{"formula": "LiS", "sg": "P63/mmc, No. 194", "case": "biaxial ε∥ = +3%, (0001) plane", "xc": "DFT (LDA)", "hole mass (harmonic mean over directions) [m_e]": 0.865}
{"formula": "BaAl2HfO6", "sg": "R-3, No. 148", "xc": "DFT-PBEsol", "remark": "doubtful", "hole mass (harmonic mean over directions) [m_e]": 2.072}